tetragonal V$_3$Ta$_5$ (space group P4/mmm, tetragonal); r2SCAN-L; optical reflectivity at a wavelength of 589 nm 46.08 %; index of refraction n for 589 nm light 3.160; 589 nm extinction coefficient 2.477; index of refraction n for 193 nm light 1.209; 193 nm extinction coefficient 2.781
tetragonal Ir$_4$ZnGa$_3$ (space group P4/mmm, tetragonal); r2SCAN; optical reflectivity at a wavelength of 589 nm 48.40 %; index of refraction n for 589 nm light 2.941; 589 nm extinction coefficient 2.696; index of refraction n for 193 nm light 2.623; 193 nm extinction coefficient 1.529
MoCo4Cu (space group I422); r2SCAN; optical reflectivity at a wavelength of 589 nm 60.41 %; index of refraction n for 193 nm light 1.253
tetragonal ordered PbS$_{0.4}$Se$_{0.2}$Te$_{0.4}$ (space group I4mm, tetragonal); HSE06; optical reflectivity at a wavelength of 589 nm 47.73 %; index of refraction n for 589 nm light 5.024; 589 nm extinction coefficient 1.468; index of refraction n for 193 nm light 1.105; 193 nm extinction coefficient 1.677
Ba2AsTaO6 (space group Fm-3m); HSE06+BSE; optical reflectivity at a wavelength of 589 nm 19.81 %; index of refraction n for 589 nm light 2.604
cubic KBiN$_2$ (space group Fd$\bar{3}$m, cubic), on the lattice of KTaN2; r2SCAN; optical reflectivity at a wavelength of 589 nm 25.39 %; index of refraction n for 589 nm light 2.450; 589 nm extinction coefficient 1.110; index of refraction n for 193 nm light 1.920; 193 nm extinction coefficient 1.014
rhombohedral Y$_6$RuO$_{12}$ (space group R$\bar{3}$, rhombohedral); LAK; optical reflectivity at a wavelength of 589 nm 17.37 %; index of refraction n for 589 nm light 2.376; 589 nm extinction coefficient 0.325; index of refraction n for 193 nm light 2.214; 193 nm extinction coefficient 0.522
Cr$_2$GaC MAX phase, -2% biaxial strain in the (0001) plane; PBEsol; optical reflectivity at a wavelength of 589 nm 47.17 %; index of refraction n for 589 nm light 4.309; 589 nm extinction coefficient 2.107; index of refraction n for 193 nm light 1.640; 193 nm extinction coefficient 3.325
TiAlO3 (space group Pnma); SCAN (remark: doubtful: so small a gap may close between the k-points); optical reflectivity at a wavelength of 589 nm 10.51 %; index of refraction n for 589 nm light 1.955; 589 nm extinction coefficient 0.084; index of refraction n for 193 nm light 2.425; 193 nm extinction coefficient 1.175
orthorhombic Cu$_2$GeS$_3$ (space group Imm2, orthorhombic); r2SCAN; optical reflectivity at a wavelength of 589 nm 27.45 %; index of refraction n for 589 nm light 2.881; 589 nm extinction coefficient 0.907; index of refraction n for 193 nm light 2.083; 193 nm extinction coefficient 1.434
Sc2MnAgC (space group P4/mmm); PBEsol; optical reflectivity at a wavelength of 589 nm 38.48 %; index of refraction n for 589 nm light 2.358; 589 nm extinction coefficient 2.014; index of refraction n for 193 nm light 1.475; 193 nm extinction coefficient 1.881
tetragonal ordered Al$_{0.5}$Ga$_{0.5}$AsN$_2$ (space group I$\bar{4}$, tetragonal), on the lattice of AlIn2GaN4; PBEsol; optical reflectivity at a wavelength of 589 nm 32.51 %; index of refraction n for 589 nm light 2.454; 589 nm extinction coefficient 1.617; index of refraction n for 193 nm light 2.057; 193 nm extinction coefficient 2.108
USb2 (space group P4/nmm), +1% uniaxial strain along [100]; r2SCAN (remark: doubtful: the cells may be in different spin or electronic states, so their differences needn't come from the stated change); optical reflectivity at a wavelength of 589 nm 51.88 %; index of refraction n for 589 nm light 3.299; 589 nm extinction coefficient 2.990; index of refraction n for 193 nm light 1.604; 193 nm extinction coefficient 2.719
monoclinic Ag$_4$SiCO$_6$ (space group Pm, monoclinic); PBEsol; optical reflectivity at a wavelength of 589 nm 20.88 %; index of refraction n for 589 nm light 2.617; 589 nm extinction coefficient 0.386; index of refraction n for 193 nm light 1.943; 193 nm extinction coefficient 1.137
TaPt (space group Pm-3m); GAM; optical reflectivity at a wavelength of 589 nm 70.58 %; index of refraction n for 589 nm light 0.682; 589 nm extinction coefficient 2.538; index of refraction n for 193 nm light 1.586; 193 nm extinction coefficient 2.746
Fe5Al3 (space group Cmmm), +1.5% uniaxial strain along [001]; PBEsol (remark: doubtful); optical reflectivity at a wavelength of 589 nm 57.92 %; 589 nm extinction coefficient 3.586; 193 nm extinction coefficient 1.978